{"formula": "gas-phase ligand exchange Ru(acac)2(CO)2 + Al(CH3)2Cl → Ru(acac)Cl(CO)2 + Al(acac)(CH3)2", "case": "acac: acetylacetonate", "xc": "PW6B95-D3(BJ)//ωB97X-D3(BJ) (ωB97X-V for some structures)", "remark": "not checked against measurements", "relative enthalpy ΔH of the singlet TS in step 1 of 2 at 298 K (separated reactants as zero) [kJ/mol]": -48.7}
{"formula": "homogeneous gas reaction in which RhCl(CO) oxidatively adds Cl2 to afford RhCl3(CO)", "xc": "ωB97M-V//ωB97X-D3(BJ)", "remark": "this method missed its lab check on activation energies; DFT didn't confirm the whole path; spin-contaminated; a lower saddle may exist; part of the path wasn't followed, so the barrier may be higher", "ΔH‡(298 K) from separated reactants on the singlet surface [kJ/mol]": -48.0}
{"formula": "gas-phase ligand exchange Co(EtCp)2 + AlH3 → CoH(EtCp) + AlH2(EtCp)", "xc": "ωB97M-V//ωB97X-D3(BJ)", "remark": "not checked against measurements", "H(TS) − H(separated reactants) at 298 K, doublet path, step 2 of 2 [kJ/mol]": -36.4}
{"formula": "ligand-exchange pathway from Pt(CH2CHCH2)2 + Si2H6 to PtH(CH2CHCH2) + CH2CHCH2SiH2SiH3 in the gas phase", "xc": "r2SCAN-D4//ωB97X-D3(BJ)", "remark": "not checked against measurements; a lower saddle may exist", "relative enthalpy ΔH of the singlet TS in step 2 of 2 at 298 K (separated reactants as zero) [kJ/mol]": 49.6}